formula  symmetry  method  bulk elastic modulus [GPa]
silver tetracyanoborate (AgBC₄N₄)  P4̄3m  r2SCAN  37
As4 Cd1 Ga2 Sn1  I4̄2m  r2SCAN+rVV10  65
MnFe7(PO4)8  Pm  r2SCAN+U  60
Gd3GaO6  Cmc21  r2SCAN  145
Ge1 Ni9 Sr2  Cmmm  r2SCAN  126
La3 Mg4 Si4  Immm  r2SCAN  65
Cu1 Pd2 Zr1  I4/mmm  r2SCAN  172
Cu16Cd8Sn7RuTe16S16  Fmm2  r2SCAN+rVV10  62
Co3 In2 O8  C2/m  PBEsol  191
As7 Ge4 In1 Rb2  Cm  r2SCAN+rVV10  23
black dioptase (CuSiO3)  R-3  r2SCAN+U  89
Ag16 S24 Sn7 Te8 V1 Zn8  Cm  r2SCAN+rVV10  59
In2 S2 Se1  Cc  r2SCAN  26
As1 B1 Ba3 O3  P6₃/mmc  r2SCAN+rVV10  51
La1 Sn5  Immm  r2SCAN+rVV10  58
C2 N4 Zr9  P3̄c1  r2SCAN  197
iron trigallide (FeGa₃)  P4₂/mnm  r2SCAN+rVV10  122
Ru3 Si2 Ti1  P4/mmm  r2SCAN  262
A15 Mo₃Os  -  r2SCAN  305
Ti4TaMo  C2/m  r2SCAN  141
C2 Zn1 Zr4  Cmcm  r2SCAN  154
Gd3Pd4Si4  Immm  r2SCAN+rVV10  130
SrPbO3  Imma  r2SCAN+rVV10  128
Sr(C3HO4N4)2·4H2O  C2/c  r2SCAN+rVV10  30